Calculated properties

## zircon (ZrSiO4), copper substitutional on silicon (Cu_Si)
DD-RSH-CAM results
distance from the Cu atom to its nearest neighbour, O (charge +1): 1.76 Å
displacement of the Cu atom from the lattice site (charge +1): 0.50 Å
distance from the Cu atom to its nearest neighbour, O (charge 0): 1.77 Å
displacement of the Cu atom from the lattice site (charge 0): 0.58 Å
distance from the Cu atom to its nearest neighbour, O (charge -1): 1.78 Å
displacement of the Cu atom from the lattice site (charge -1): 0.03 Å